DFT results

- layered hexagonal (held flat) GaN with Ca on 8.33% of the cation sites and Ti on 8.33% of the cation sites, stress-free, one quasi-random Ga40Ca4Ti4N48 cell: r2SCAN+rVV10 volume per cation 22.85 Å^3, axial ratio c/a 1.366
- CH adsorbed on Al-terminated Al3Ta(110): rev-vdW-DF2 nearest-neighbour C_ads–Al_surf distance 1.93 Å, nearest-neighbour C_ads–Ta_surf distance 2.28 Å, length of the C–H bond in the adsorbed state 1.09 Å
- gas-phase reaction [Zn(SMe)2]2 → 2 Zn(SMe)2: ωB97M-V//PBE0-D3(BJ) (remark: not checked against measurements) enthalpy of dissociation at 298 K 131.6 kJ/mol, ΔG (298 K, 1 bar) 76 kJ/mol, ΔG (500 K, 1 bar) 36 kJ/mol, ΔG (700 K, 1 bar) -3 kJ/mol
- an O vacancy with added 2 H near the interface of amorphous HfO2 on amorphous InGaZn4O7, 1.0 Å into the amorphous HfO2 from interface 1: HSE06 hybrid DFT (remark: one site in one model; the defect moves or rebonds away from this site; a lower structure may be missing; the passivant doesn't stay bonded at the defect; its depth differs with its charge; not checked against measurements) energy required to remove 2 H as free atoms, with E_F at the VBM of amorphous InGaZn4O7 10.69 eV, total energy gain from adding 2 free H atoms, with the Fermi level in the middle of the gap of amorphous InGaZn4O7 8.22 eV, binding energy of 2 H relative to free atoms (positive = bound), with the Fermi level at the conduction band minimum of amorphous InGaZn4O7 5.75 eV
- 3C-carborundum in F-43m, Cl substitutional on C (Cl_C), in its lowest form at each charge: r2SCAN meta-GGA (remark: not checked against measurements) relaxation volume (charge state +3, electron reservoir at the VBM) 10.9 Å^3, relaxation volume at charge +3, Fermi level at the bottom of the conduction band 9.6 Å^3, dΔE_f/dε for (001) in-plane biaxial strain (positive in tension), q = +3, ε_F = 0 at the VBM -209 meV/%, strain coefficient of the formation energy for uniaxial stress along [110], tension positive, charge state q = +3, E_F = VBM -111 meV/%
- V_O near the interfaces of SiO2 on the two polar faces of 4H-SiC, 5.2 Å into the amorphous SiO2 from interface 1, the Si face, (0001), of 4H-SiC against SiO2, total charge 0, reaction: Si-Si + HF → Si-F + H-Si: HSE06 hybrid DFT (remark: one path at one site in one model; not checked against measurements) ΔE‡ (forward) 1.54 eV, reverse barrier 3.83 eV, reaction energy -2.28 eV
- HCHO on the (10-15) surface of ruthenium: RPBE//rev-vdW-DF2 (remark: the same calculation in rev-vdW-DF2 missed its lab check on binding energies) adsorption Gibbs free energy ΔG_ads(T, p) at T = 200 °C and p = 10 Pa, harmonic approximation 0.04 eV, adsorption Gibbs free energy ΔG_ads(T, p) at T = 300 °C and p = 10 Pa, harmonic approximation 0.28 eV, adsorption Gibbs free energy ΔG_ads(T, p) at T = 400 °C and p = 10 Pa, harmonic approximation 0.53 eV
- F-43m GaAs host with carbon incorporated at 1.56% of the arsenic lattice positions (3.4×10²⁰ cm⁻³), periodic array of neutral dopants, at the undoped r2SCAN lattice, no spin-orbit coupling: LAK on r2SCAN geometries (remark: not checked against measurements) Fermi level depth below the valence band maximum (undoped host, rigid-band approximation, same hole concentration) 0.141 eV, g(E_F) of the undoped host in the rigid-band model at equal hole concentration 3.7e+21 per eV per cm³
- GaN (wurtzite), Mg content 8.33% and Sn content 8.33% of cation sites, stress-free, one quasi-random Ga40Mg4Sn4N48 cell, single domain: r2SCAN meta-GGA (remark: not checked against measurements) elastic stiffness constant C11 331 GPa, elastic stiffness constant C12 125 GPa, elastic stiffness constant C13 93 GPa, elastic stiffness constant C33 348 GPa, elastic stiffness constant C44 89 GPa
- gas-phase ion-pair formation e⁻ + ZnCl2(OMe2) → ZnCl(OMe2)⁺ + Cl⁻ + e⁻: B2GP-PLYP-D3(BJ)//ωB97X-D3(BJ) (remark: not checked against measurements) thermochemical reaction threshold ΔE(0 K) 7.33 eV
- the aqueous cleavage of the Si-Si bond of Si(BH3⁻)(SiH3)(OH)-SiH3 (a cluster model of silicon with boron) by F⁻, 3 further explicit waters, etchant at 1 mol/L, direct path with no adduct: ωB97M-V/SMD//B3LYP-D4 (remark: this method missed its lab check; the change with temperature is unreliable; continuum solvation is poor at so high a charge) ΔG‡(80 °C, largest rise from reactants or any earlier minimum) 88.4 kJ/mol, common logarithm of the transition-state theory (TST) rate per bond per second in 1 molar etchant at 80 °C -0.2
- Cu on Pt's site in free-standing monolayer 1T-PtSe2: HSE06 hybrid DFT (remark: a hybrid suits the metal reservoir poorly; not checked against measurements) formation energy when neutral (from fcc Cu and fcc Pt) 2.51 eV
- a-In–Ga–Zn–O with cation ratio In:Ga:Zn = 4:2:3, In atom (neighbours O at 2.07, 2.09, 2.11 and 2.18 Å; nearest metal Zn at 3.25 Å; 2.33 Å from the defect) at an O vacancy (charge +1; the missing O was bonded to 1 In, 1 Ga and 1 Zn; nearest metals Ga at 1.7 Å, In at 2.3 Å, Zn at 2.4 Å, In at 2.9 Å and Zn at 3.2 Å): LAK on r2SCAN geometries (remark: not checked against measurements; a learned potential made the glass; it may ionize in a larger cell; the isotropic part lacks core polarization; this form is never the stable one in HSE06) a_iso(¹¹⁵In) 215 MHz, principal ¹¹⁵In hyperfine coupling constant of least magnitude 200 MHz, middle eigenvalue of the In-115 hyperfine matrix (ordered by magnitude) 201 MHz, largest-magnitude principal value of the ¹¹⁵In hyperfine tensor 242 MHz
- pristine surface of amorphous InGaZnO4, surface O atom (bonded to H, Ga and In; 0.1 Å below the adsorbate-free surface's top heavy atom) beside reacted hexafluoroacetylacetone (enol) (split into C5HF6O2 (on In and Zn) and H (on O)), coverage 0.86 per nm²: r2SCAN ΔSCF on r2SCAN+rVV10 geometries (remark: its lab check passed, but had no case like this; one small patch, and a learned potential made the glass; other products may be lower) oxygen 1s ionisation energy referred to the adsorbate-free surface's vacuum level after calibration against a single measured line 538.63 eV, O 1s CLS relative to the substrate component 2.59 eV, O 1s XPS shift due to initial-state effects, measured from the substrate's own peak 1.48 eV, O 1s XPS shift due to final-state effects, measured from the substrate's own peak 1.11 eV
- one cobalt atom on an unsupported 1H-phase MoSe2 monolayer with one selenium vacancy on the upper side, where it lands from above: r2SCAN+rVV10 (remark: this method missed its lab check) out-of-plane position relative to the sheet center plane 1.67 Å
- amorphous SiO2 with an OH coverage of 4.1 nm⁻², etch step (*O)3Si(OH) + HCl(g) + H2O(g) → (*O)3SiCl + H2O(g) + H2O(g) (HCl replacing OH, with H2O as the proton's relay), at a site where one Si atom starts bonded to O at 1.59, O at 1.61, O at 1.64, O at 1.65 Å, 1.45 nm² cell: r2SCAN+rVV10 (remark: this method missed its lab check on barriers; a higher saddle may lie on the way; one patch of a glass that a learned potential made; one site of one small amorphous model; the saddle covers only a later part of the step; the surface is metastable, as it has a lower form) E_a from the adsorbed state 1.11 eV, transition state energy with respect to the separated reactants -0.09 eV, overall activation barrier including product desorption (maximum energy increase from any state to a subsequent one) 1.70 eV